Simulation summary

orthorhombic Ga5AlSb6 [C222] by PET-OMat-S+D3(BJ) (machine-learned potential) → VRH shear modulus G 30.49 GPa, VRH-averaged elastic modulus E 75.70 GPa
rhombohedral LuInO3 [R-3], (0001) slab, slab thickness = 9.8 Å by DFT (PBEsol) → electron affinity 1.70 eV
trigonal In2CS [P3m1], (11-20) slab, slab thickness = 7.6 Å by MACE-MPA-0 (machine-learned potential) → surface energy per unit area 0.54 J/m2
trigonal WMoSe2Te2 [P3m1], I(Te) defect (next to 3 W), 1 out of 8 by PBE+D3(BJ) → cell parameter a 3.381 angstrom, lattice parameter c 13.26 angstrom, average nearest-neighbor distance at the 3-coordinate dopant site 2.760 angstrom, volumetric strain based on volume per atom -0.295 %
monoclinic Sn3GeSe8 [P2/m] by r²SCAN+D3(BJ) → calculated bandgap 0.55 eV
trigonal SnSi2Ge3 [P3m1], Va(Ge)[0] defect (next to 4 Si), 24-atom supercell, referenced to the pure elements by DFT (PBEsol) (remark: doubtful: it includes the strain energy of another functional's geometry) → defect formation enthalpy ΔH_f 2.59 eV
rhombohedral Li2Mg4PtNi [R-3m], Pt(Mg)[0] defect (next to 4 Li, 1 Ni and 3 Pt), 32-site supercell by DFT (PBE) → mean outward displacement of first-shell atoms from the defect site -0.065 angstrom, maximum change in position of a host atom 0.263 angstrom
monoclinic Mn5O8 [C2/m], Mn(i)[0] defect, 26-site supercell by DFT (r2SCAN) → net μ_spin per cell 5 μB, maximum local spin moment 3.756 μB